DFT results

Within r2SCAN, Au5Hf3 (P4/mmm, #123) is found to have a computed band gap E_g of 0.00 eV.